CsMnO4 (Pnma), conduction electrons; r²SCAN + spin-orbit coupling (remark: The electrons are so heavy that they may hop rather than move in bands, which the calculation assumes); thermoelectric power (TEP) at 900 K with doping of 1e+18 per cubic centimetre: -858 μV K⁻¹; thermoelectric power (TEP) at 900 K with doping of 1e+19 per cubic centimetre: -660 μV K⁻¹; thermoelectric power (TEP) at 900 K with doping of 1e+20 per cubic centimetre: -462 μV K⁻¹; thermoelectric power (TEP) at 900 K with doping of 1e+21 per cubic centimetre: -262 μV K⁻¹
Rb2NaHoF6 (I4/m), electrons; r²SCAN + spin-orbit coupling; thermoelectric power (TEP) at 900 K with doping of 1e+18 per cubic centimetre: -548 μV K⁻¹; thermoelectric power (TEP) at 900 K with doping of 1e+19 per cubic centimetre: -351 μV K⁻¹; thermoelectric power (TEP) at 900 K with doping of 1e+20 per cubic centimetre: -167 μV K⁻¹
NbIrGe (Pnma), conduction electrons; r²SCAN + spin-orbit coupling (remark: The undoped crystal's own electrons and holes change the coefficient by 10 μV/K or more up to 10²¹ per cm³ at 300 K, up to 10²¹ at 600 K and up to 10²¹ at 900 K, and the second set's often at heavier doping and lower temperature too. Those values, of which some even have their sign reversed, hang on the overlap, and on giving electrons and holes the same relaxation time); thermoelectric power (TEP) at 900 K with doping of 1e+18 per cubic centimetre: -3 μV K⁻¹; thermoelectric power (TEP) at 900 K with doping of 1e+19 per cubic centimetre: -3 μV K⁻¹; thermoelectric power (TEP) at 900 K with doping of 1e+20 per cubic centimetre: -4 μV K⁻¹; thermoelectric power (TEP) at 900 K with doping of 1e+21 per cubic centimetre: -12 μV K⁻¹
WO3 (Pnma), conduction electrons; HSE06 + spin-orbit coupling; thermoelectric power (TEP) at 900 K with doping of 1e+18 per cubic centimetre: -689 μV K⁻¹; thermoelectric power (TEP) at 900 K with doping of 1e+19 per cubic centimetre: -492 μV K⁻¹; thermoelectric power (TEP) at 900 K with doping of 1e+20 per cubic centimetre: -300 μV K⁻¹; thermoelectric power (TEP) at 900 K with doping of 1e+21 per cubic centimetre: -117 μV K⁻¹
AgCuGeSe3 (Cc), conduction electrons; r²SCAN + spin-orbit coupling (remark: The undoped crystal's own electrons and holes change the coefficient by 10 μV/K or more up to 10¹⁸ per cm³ at 300 K, up to 10¹⁹ at 600 K and up to 10²⁰ at 900 K, and the second set's often at heavier doping and lower temperature too. Those values hang on the gap, and on giving electrons and holes the same relaxation time. r2SCAN usually makes a gap too narrow. HSE06 gives these bands a gap of 0.41 eV); thermoelectric power (TEP) at 900 K with doping of 1e+18 per cubic centimetre: -57 μV K⁻¹; thermoelectric power (TEP) at 900 K with doping of 1e+19 per cubic centimetre: -75 μV K⁻¹; thermoelectric power (TEP) at 900 K with doping of 1e+20 per cubic centimetre: -140 μV K⁻¹
C2H8Li2N10O3 (P-1), electrons; r²SCAN + spin-orbit coupling (remark: The electrons are so heavy that they may hop rather than move in bands, which the calculation assumes); thermoelectric power (TEP) at 900 K with doping of 1e+18 per cubic centimetre: -742 μV K⁻¹; thermoelectric power (TEP) at 900 K with doping of 1e+19 per cubic centimetre: -544 μV K⁻¹; thermoelectric power (TEP) at 900 K with doping of 1e+20 per cubic centimetre: -345 μV K⁻¹; thermoelectric power (TEP) at 900 K with doping of 1e+21 per cubic centimetre: -141 μV K⁻¹
BaSr3Sb2O (I4mm), holes; HSE06 + spin-orbit coupling; thermoelectric power (TEP) at 900 K with doping of 1e+18 per cubic centimetre: 560 μV K⁻¹; thermoelectric power (TEP) at 900 K with doping of 1e+19 per cubic centimetre: 366 μV K⁻¹; thermoelectric power (TEP) at 900 K with doping of 1e+20 per cubic centimetre: 181 μV K⁻¹; thermoelectric power (TEP) at 900 K with doping of 1e+21 per cubic centimetre: 68 μV K⁻¹
Tl2Au2P2Se6 (C2/m), valence-band holes; r²SCAN + spin-orbit coupling (remark: The undoped crystal's own electrons and holes change the coefficient by 10 μV/K or more up to 10¹⁸ per cm³ at 900 K, and the second set's often at heavier doping and lower temperature too. Those values hang on the gap, and on giving electrons and holes the same relaxation time. r2SCAN usually makes a gap too narrow. HSE06 gives these bands a gap of 1.55 eV); thermoelectric power (TEP) at 900 K with doping of 1e+18 per cubic centimetre: 612 μV K⁻¹; thermoelectric power (TEP) at 900 K with doping of 1e+19 per cubic centimetre: 497 μV K⁻¹; thermoelectric power (TEP) at 900 K with doping of 1e+20 per cubic centimetre: 301 μV K⁻¹; thermoelectric power (TEP) at 900 K with doping of 1e+21 per cubic centimetre: 113 μV K⁻¹
BaCuSeF (P4/nmm), valence-band holes; r²SCAN + spin-orbit coupling; thermoelectric power (TEP) at 900 K with doping of 1e+18 per cubic centimetre: 719 μV K⁻¹; thermoelectric power (TEP) at 900 K with doping of 1e+19 per cubic centimetre: 521 μV K⁻¹; thermoelectric power (TEP) at 900 K with doping of 1e+20 per cubic centimetre: 324 μV K⁻¹; thermoelectric power (TEP) at 900 K with doping of 1e+21 per cubic centimetre: 136 μV K⁻¹
Cs2CO3 (Pnma), holes; HSE06 + spin-orbit coupling (remark: The holes are so heavy that they may hop rather than move in bands, which the calculation assumes); thermoelectric power (TEP) at 900 K with doping of 1e+18 per cubic centimetre: 817 μV K⁻¹; thermoelectric power (TEP) at 900 K with doping of 1e+19 per cubic centimetre: 618 μV K⁻¹; thermoelectric power (TEP) at 900 K with doping of 1e+20 per cubic centimetre: 419 μV K⁻¹; thermoelectric power (TEP) at 900 K with doping of 1e+21 per cubic centimetre: 216 μV K⁻¹
β-TeO2 (Pbca), electrons; HSE06 + spin-orbit coupling; thermoelectric power (TEP) at 900 K with doping of 1e+18 per cubic centimetre: -697 μV K⁻¹; thermoelectric power (TEP) at 900 K with doping of 1e+19 per cubic centimetre: -499 μV K⁻¹; thermoelectric power (TEP) at 900 K with doping of 1e+20 per cubic centimetre: -304 μV K⁻¹; thermoelectric power (TEP) at 900 K with doping of 1e+21 per cubic centimetre: -130 μV K⁻¹
Li3DySb2 (P-3m1), valence-band holes; r²SCAN + spin-orbit coupling (remark: The undoped crystal's own electrons and holes change the coefficient by 10 μV/K or more up to 10¹⁹ per cm³ at 300 K, up to 10²⁰ at 600 K and up to 10²⁰ at 900 K, and the second set's often at heavier doping and lower temperature too. Those values, of which some even have their sign reversed, hang on the overlap, and on giving electrons and holes the same relaxation time. r2SCAN can close a real gap. In the DFT code and without spin-orbit coupling, HSE06 gives these bands a gap of 0.12 eV); thermoelectric power (TEP) at 900 K with doping of 1e+18 per cubic centimetre: -30 μV K⁻¹; thermoelectric power (TEP) at 900 K with doping of 1e+19 per cubic centimetre: -21 μV K⁻¹; thermoelectric power (TEP) at 900 K with doping of 1e+20 per cubic centimetre: 57 μV K⁻¹
In3GeO6 (Cmc2_1), conduction electrons; HSE06 + spin-orbit coupling; thermoelectric power (TEP) at 900 K with doping of 1e+18 per cubic centimetre: -3 μV K⁻¹; thermoelectric power (TEP) at 900 K with doping of 1e+19 per cubic centimetre: -3 μV K⁻¹; thermoelectric power (TEP) at 900 K with doping of 1e+20 per cubic centimetre: -3 μV K⁻¹; thermoelectric power (TEP) at 900 K with doping of 1e+21 per cubic centimetre: 1 μV K⁻¹
La2ZrS5 (Pnma), valence-band holes; r²SCAN + spin-orbit coupling; thermoelectric power (TEP) at 900 K with doping of 1e+18 per cubic centimetre: 618 μV K⁻¹; thermoelectric power (TEP) at 900 K with doping of 1e+19 per cubic centimetre: 422 μV K⁻¹; thermoelectric power (TEP) at 900 K with doping of 1e+20 per cubic centimetre: 238 μV K⁻¹; thermoelectric power (TEP) at 900 K with doping of 1e+21 per cubic centimetre: 103 μV K⁻¹
ZnSnAs2 (P-4m2), electrons; HSE06 + spin-orbit coupling; thermoelectric power (TEP) at 900 K with doping of 1e+18 per cubic centimetre: -288 μV K⁻¹; thermoelectric power (TEP) at 900 K with doping of 1e+19 per cubic centimetre: -250 μV K⁻¹; thermoelectric power (TEP) at 900 K with doping of 1e+20 per cubic centimetre: -117 μV K⁻¹
CdS (R3m), conduction electrons; HSE06 + spin-orbit coupling; thermoelectric power (TEP) at 900 K with doping of 1e+18 per cubic centimetre: -418 μV K⁻¹; thermoelectric power (TEP) at 900 K with doping of 1e+20 per cubic centimetre: -80 μV K⁻¹
SrTeO3·H2O (P2_1/c), conduction electrons; HSE06 + spin-orbit coupling; thermoelectric power (TEP) at 900 K with doping of 1e+18 per cubic centimetre: -729 μV K⁻¹; thermoelectric power (TEP) at 900 K with doping of 1e+19 per cubic centimetre: -530 μV K⁻¹; thermoelectric power (TEP) at 900 K with doping of 1e+20 per cubic centimetre: -333 μV K⁻¹; thermoelectric power (TEP) at 900 K with doping of 1e+21 per cubic centimetre: -143 μV K⁻¹
rock-salt BaS, conduction electrons; HSE06 + spin-orbit coupling; thermoelectric power (TEP) at 900 K with doping of 1e+18 per cubic centimetre: -643 μV K⁻¹; thermoelectric power (TEP) at 900 K with doping of 1e+19 per cubic centimetre: -445 μV K⁻¹; thermoelectric power (TEP) at 900 K with doping of 1e+20 per cubic centimetre: -252 μV K⁻¹; thermoelectric power (TEP) at 900 K with doping of 1e+21 per cubic centimetre: -92 μV K⁻¹
SrZnSbF (P4/nmm), conduction electrons; HSE06 + spin-orbit coupling; thermoelectric power (TEP) at 900 K with doping of 1e+18 per cubic centimetre: -105 μV K⁻¹; thermoelectric power (TEP) at 900 K with doping of 1e+19 per cubic centimetre: -202 μV K⁻¹; thermoelectric power (TEP) at 900 K with doping of 1e+20 per cubic centimetre: -108 μV K⁻¹
Ag2Sc2HfS6 (P-31m), conduction electrons; r²SCAN + spin-orbit coupling (remark: The undoped crystal's own electrons and holes change the coefficient by 10 μV/K or more up to 10¹⁸ per cm³ at 900 K, and the second set's often at heavier doping and lower temperature too. Those values hang on the gap, and on giving electrons and holes the same relaxation time. r2SCAN usually makes a gap too narrow. HSE06 gives these bands a gap of 1.82 eV); thermoelectric power (TEP) at 900 K with doping of 1e+18 per cubic centimetre: -671 μV K⁻¹; thermoelectric power (TEP) at 900 K with doping of 1e+19 per cubic centimetre: -509 μV K⁻¹; thermoelectric power (TEP) at 900 K with doping of 1e+20 per cubic centimetre: -314 μV K⁻¹; thermoelectric power (TEP) at 900 K with doping of 1e+21 per cubic centimetre: -138 μV K⁻¹
Pr2O2Te (I4/mmm), holes; r²SCAN + spin-orbit coupling; thermoelectric power (TEP) at 900 K with doping of 1e+18 per cubic centimetre: 762 μV K⁻¹; thermoelectric power (TEP) at 900 K with doping of 1e+19 per cubic centimetre: 564 μV K⁻¹; thermoelectric power (TEP) at 900 K with doping of 1e+20 per cubic centimetre: 366 μV K⁻¹; thermoelectric power (TEP) at 900 K with doping of 1e+21 per cubic centimetre: 172 μV K⁻¹
Ag2IF·H2O (P2_1), conduction electrons; HSE06 + spin-orbit coupling; thermoelectric power (TEP) at 900 K with doping of 1e+18 per cubic centimetre: -479 μV K⁻¹; thermoelectric power (TEP) at 900 K with doping of 1e+19 per cubic centimetre: -285 μV K⁻¹; thermoelectric power (TEP) at 900 K with doping of 1e+20 per cubic centimetre: -117 μV K⁻¹
Y3ONS2 (C2/m), valence-band holes; HSE06 + spin-orbit coupling; thermoelectric power (TEP) at 900 K with doping of 1e+18 per cubic centimetre: 698 μV K⁻¹; thermoelectric power (TEP) at 900 K with doping of 1e+19 per cubic centimetre: 500 μV K⁻¹; thermoelectric power (TEP) at 900 K with doping of 1e+20 per cubic centimetre: 305 μV K⁻¹; thermoelectric power (TEP) at 900 K with doping of 1e+21 per cubic centimetre: 136 μV K⁻¹
CaSnS2 (P21/m), holes; r²SCAN + spin-orbit coupling (remark: The undoped crystal's own electrons and holes change the coefficient by 10 μV/K or more up to 10¹⁸ per cm³ at 900 K, and the second set's often at heavier doping and lower temperature too. Those values hang on the gap, and on giving electrons and holes the same relaxation time. r2SCAN usually makes a gap too narrow. HSE06 gives these bands a gap of 0.81 eV); thermoelectric power (TEP) at 900 K with doping of 1e+18 per cubic centimetre: 337 μV K⁻¹; thermoelectric power (TEP) at 900 K with doping of 1e+19 per cubic centimetre: 286 μV K⁻¹; thermoelectric power (TEP) at 900 K with doping of 1e+20 per cubic centimetre: 124 μV K⁻¹